Compound  System  Functional  Remark  Result
amorphous indium gallium zinc oxide with an atomic ratio of In:Ga:Zn = 1:2:1  Ga atom (bonded to 4 O; to 5 O without the defect; 2.31 Å from the defect) at an O vacancy holding one H (charge -1; as H on metal; the missing O was bonded to 3 Ga; nearest metals Ga at 1.4 Å, Zn at 2.0 Å, Ga at 2.3 Å, Zn at 3.0 Å and Ga at 3.2 Å)  r²SCAN  such values missed their lab check; a learned potential made the glass; metals trap two of the electrons, and in HSE06 such forms are almost never as stable as charge +1  NQCC C_Q for Ga-71 -27.7 MHz; quadrupole asymmetry parameter η 0.29
amorphous form of InGaZnO4  Ga atom (bonded to 4 O; 3.85 Å from the defect) at an O vacancy (charge 0; the missing O was bonded to 1 In, 2 Ga and 1 Zn; nearest metals Ga at 1.5 Å, Ga at 1.7 Å, Zn at 2.2 Å, In at 2.4 Å and Ga at 3.5 Å)  HSE06 on r2SCAN geometries  such values missed their lab check; a learned potential made the glass  NQCC C_Q for Ga-71 28.9 MHz
amorphous Ga2O3  Ga atom (bonded to 4 O; 2.91 Å from the defect) at interstitial H (charge -1; as H on metal; nearest metals Ga at 1.5 Å, Ga at 2.9 Å, Ga at 2.9 Å, Ga at 3.0 Å and Ga at 3.0 Å)  r²SCAN  such values missed their lab check; a learned potential made the glass; usually not the lowest form at this charge; includes a lasting rearrangement of the glass  NQCC C_Q for Ga-71 -17.1 MHz; quadrupole asymmetry parameter η 0.62
amorphous In-Ga-O with In:Ga = 1:1  Ga atom (bonded to 5 O; 3.24 Å from the defect) at an O vacancy holding one H (charge +1; as H on metal; the missing O was bonded to 3 In and 1 Ga; nearest metals Ga at 1.8 Å, In at 2.3 Å, In at 2.4 Å, Ga at 3.2 Å and In at 3.3 Å)  LAK on r2SCAN geometries  such values missed their lab check; a learned potential made the glass  NQCC C_Q for Ga-71 -14.5 MHz